Simulation summary

Q: What does r2SCAN+rVV10 give for orthorhombic gadolinium iron carbide GdFeC2 in Amm2, #38?
A: The magnetic moment enhancement for a volume increase of 1% is 0.34 %.